DFT results

Calculations on GaB4N3P2 (Imm2) with DFT-PBEsol yield a hole mass (harmonic mean over directions) of 0.396 m_e, a shear modulus (Hill average) of 129.9 GPa, a Young's modulus (Hill average) of 321.9 GPa, a Poisson's ratio (Hill average) of 0.239 and a Vickers hardness (empirical estimate) of 19.61 GPa.